Computed values

| Compound | Symmetry | System | Method | Remark | Result |
|---|---|---|---|---|---|
| monoclinic ZrO2 | P21/c | Cl on O's site next to Si on Zr's site, charge 0, spin 1/2, on the O site with 3 Zr at a mean 2.09 Å, about C1 symmetry, nucleus: Zr with 7 O at 2.05 to 2.32 Å, 5.65 Å from the atom with the most spin | PBEsol on HSE06 geometries | hardly checked against measurements for such a metal; this charge is never the stable one; the orbital term is left out, and may be large; the isotropic part lacks core polarization | b(⁹¹Zr) (axial hf coupling, A∥ = a + 2b) 0.60 MHz |
| clean (100) surface of Si$_{0.5}$Ge$_{0.5}$ with a p(2×2) arrangement of buckled dimers | - | one impact of a neutral 35 eV Ar atom, incident along the normal, aimed at a point 0.1 Å from the highest atom, which is Ge, on a line that passes 0.09 Å from Ge at the top and 1.84 Å from Ge 1.7 Å below the top, slab at 0 K, at the moment of the greatest force on the projectile | RPBE on r2SCAN geometries | not checked against measurements; one trajectory, not a mean | potential energy V (zero for the slab at rest with the projectile far away) 22.67 eV |
| Si(100)-(2×1), with one F on each dimer atom | - | O atom (bonded to 2 Si of the surface; one of 2 alike) of reacted RuO4 (split into O2Ru (on Si) and 2 × O (on Si)), coverage 0.85 per nm² | r2SCAN on r2SCAN+rVV10 geometries | other products may be lower | Bader charge on O in the ground state -1.61 e; q$_{Bader}$(O) with the core hole (hole charge included) -0.93 e; increase in the adsorbate's Bader electron population with the core hole (an overestimate of the charge transfer) 0.28; range of initial-state O 1s core-level shifts among like atoms (max − min) 0.06 eV |
| Ge-substituted Pca2₁ Hf$_{0.75}$Zr$_{0.25}$O$_2$, 6.25% of cation sites | - | at zero stress, single quasirandom Hf$_{23}$Zr$_7$Ge$_2$O$_{64}$ supercell without domain walls, tensor axes: 1 long axis, 3 along P (P = 0 in fluorite) | DFT-LDA | not checked against measurements | piezoelectric strain coefficient d33,f of a laterally clamped film, along c -4.29 pm/V |
| gallium(III) nitride (GaN) | - | Be in an interstitial position adjacent to B incorporated on the Ga sublattice, charge +1, spin 1/2, about Cs symmetry, nucleus: Ga with 4 N at 1.94 to 2.04 Å, 3.29 Å from the atom with the most spin | HSE06 hybrid DFT | this charge is never the stable one | ⁶⁹Ga quadrupole coupling constant -14.0 MHz; asymmetry parameter of the electric-field-gradient (EFG) tensor 0.85; atomic spin population (Voronoi partitioning) 0.034 electrons; s contribution to the site's PAW-sphere spin magnetisation 0.016 electrons; atomic p spin population ρ$_p$ (PAW sphere) 0.017 electrons |
| clean anatase TiO$_2$(101) surface | - | C atom (bonded to 3 H and C; one of 3 alike) of intact adsorbed AlEt3, areal coverage of 0.86 per square nanometer | PBEsol ΔSCF on r2SCAN+rVV10 geometries | not checked against measurements; at best metastable, as a reacted form is lower | carbon 1s core-electron binding energy shift (ΔCEBE) relative to the C site bonded to 3 H and one C in gaseous Al(C2H5)3 -0.89 eV |
| ordered Hf$_{0.5}$Zr$_{0.5}$O$_2$ | Pc, No. 7 | H in an interstitial position adjacent to Ta incorporated on the Hf sublattice, total magnetic moment 0 μB for q = +2 and 1 μB for q = +1 | DD-r2SCAN | one charge is never the lowest (negative U); the pair isn't bound at some charges; the host also self-traps holes; such values missed their lab check | vertical PL energy, valence band hole captured by the defect at q = +1 3.80 eV; vertical photoionization energy for hole emission from charge state +2 5.72 eV |
| monolayer MoS$_2$ capped with amorphous SiO$_2$ | - | S atom (bonded to 3 Mo at 2.36 to 2.37 Å; 0.7 Å from the defect's centre; 1.7 Å into the monolayer MoS2 from the interface) at an S vacancy (charge -1; spin moment 1 μB; 1.5 Å into the monolayer MoS2 from the interface) in a stack | HSE06 ΔSCF on HSE06+D3(BJ) geometries | atoms' shifts narrowly missed their lab check; one small model of the interface; the mean of any spin-split line; includes a wider rearrangement of the stack; atoms move off their sites | defect-induced shift in the S 2p binding energy of the same atom -0.40 eV |
| NiCl$_2$* + Si* → NiCl* + SiCl* on NiSi$_2$(111) (Si termination, precovered with 15.6 Si per nm²) | - | 1.15 nm² surface supercell | harmonic transition-state theory on RPBE//rev-vdW-DF2 | an adsorbed state may be short-lived; the surface itself rearranges; a lower path, on which other bonds change too, may exist; the path may rise further; only an estimate, as no saddle converged | log10 of the reverse rate constant in s⁻¹ at 300 °C, per site at unit coverages 2.3 |
| gaseous GaF3(PMe3) | - | name: trifluoro(trimethylphosphine)gallium | binary-encounter-Bethe (BEB) theory on G0W0 levels//ωB97X-D3(BJ) | not checked against measurements | electron kinetic energy at the ionisation cross-section peak (E$_{peak}$) 89 eV |
| cubic ZnS (F-43m) doped with I on 1.56% of the S sites (4.0×10²⁰ cm⁻³) | - | periodically repeated neutral dopants, lattice constants fixed at the undoped r2SCAN values, no SOC | LAK on r2SCAN geometries | not checked against measurements | VBM shift upon doping, with host-core alignment -0.013 eV; VBM spectral weight 98 %; VBM weight on I 0.7 %; doping-induced conduction band edge shift (aligned at the host cores) -0.014 eV; CBM spectral weight 98 %; proportion of the CBM wavefunction residing on I 0.4 % |
| fluorinated monoclinic HfO2(-111), with 18.3 F per nm², after 4.6 exchanges per nm² of O for 2 F | - | one impact of a neutral 25 eV Ar atom, incident along the normal, aimed at a point 0.1 Å from the highest Hf atom, on a line that passes 1.35 Å from F 1.2 Å above the top and 1.67 Å from F 1.0 Å above the top, slab at 0 K | r2SCAN molecular dynamics | not checked against measurements; one trajectory, not a mean | θ$_f$ (scattered Ar, from normal) 21 deg; θ$_{scat}$ of reflected Ar (measured from the incident direction) 159 deg |